formula & case & functional & remark & result \\
\hline
Pd(100) with one Pd atom 3.9 Å below the surface replaced by O & O displaced from the lattice site after relaxation & r2SCAN+rVV10 on rescaled rev-vdW-DF2 geometries & the same calculation in rev-vdW-DF2 missed its lab check on pure metals & substitution energy (O taken from gaseous H2O minus H2, Pd returned to solid Pd) 3.31 eV \\
P in place of one Si atom in the top plane of the Mo/Si-terminated tetragonal MoSi2(110) surface & - & RPBE on rescaled rev-vdW-DF2 geometries & the same calculation in rev-vdW-DF2 missed its lab check on pure metals & substitution energy (P taken from gaseous PH3 minus 3/2 H2, Si returned to solid Si) 0.02 eV; segregation energy (from the like site 4.5 Å deep, negative if this site is favored) -0.31 eV \\
Ir(111) with one Ir atom 4.4 Å below the surface replaced by F & - & BEEF-vdW on rescaled rev-vdW-DF2 geometries & the same calculation in rev-vdW-DF2 missed its lab check on pure metals & substitution energy (F taken from gaseous HF minus ½ H2, Ir returned to solid Ir) 4.51 eV \\
single Cl-for-Si substitution in the terminating Ni/Si plane of NiSi(010) & unit cell with b < a < c, Cl leaves the site during geometry optimization & BEEF-vdW on rescaled rev-vdW-DF2 geometries & the same calculation in rev-vdW-DF2 missed its lab check on pure metals & substitution energy (Cl taken from gaseous HCl minus ½ H2, Si returned to solid Si) -0.63 eV; segregation energy (from the like site 5.0 Å deep, negative if this site is favored) -3.84 eV \\